{"compound": "(OH + H)/Si0.5Ge0.5(100) (Si–OH and Ge–H on each dimer, alternate sides of the row)", "system": "Sn atom (in C8H26N4Sn; bonded to 4 N, and to Ge of the surface) of reacted Sn(NMe2)4 (turned into C8H26N4Sn (with H2 from the slab, on Ge)), at a coverage of 0.82/nm²", "method": "PBEsol ΔSCF on r2SCAN+rVV10 geometries", "remark": "its lab check passed, but had no case like this; one random arrangement of the alloy; its calibration, in a metal, may not carry over; other products may be lower", "E_B(Sn 3d5/2) (adsorbate-free surface E_vac = 0, calibrated to one experimental line) [eV]": 490.45}
{"compound": "clean rutile SnO2(110)", "system": "surface Sn atom (bonded to 5 O, and to F of the adsorbate; 1.4 Å below the adsorbate-free surface's top heavy atom) beside reacted MoF6 (split into F5Mo (on O and Sn) and F (on Sn)), at a coverage of 0.78/nm²", "method": "r2SCAN ΔSCF on r2SCAN+rVV10 geometries", "remark": "its lab check passed, but had no case like this; its calibration, in a metal, may not carry over; other products may be lower", "E_B(Sn 3d5/2) (adsorbate-free surface E_vac = 0, calibrated to one experimental line) [eV]": 493.07}
{"compound": "bare C54-phase TiSi2(001)", "system": "Sn atom (in Cl2Sn; bonded to 2 Cl, and to 2 Si and 2 Ti of the surface) of reacted SnCl4 (split into Cl2Sn (on Si and Ti) and 2 × Cl (on Ti)), at a coverage of 0.64/nm²", "method": "RPBE ΔSCF on r2SCAN+rVV10 geometries", "remark": "its lab check passed, but had no case like this; the thin slab distorts; the surface is metastable, as it has a lower form; its calibration, in a metal, may not carry over; other products may be lower", "binding energy of the Sn 3d5/2 photoemission line (zero at the Fermi level, calibrated using one measured line) [eV]": 485.24}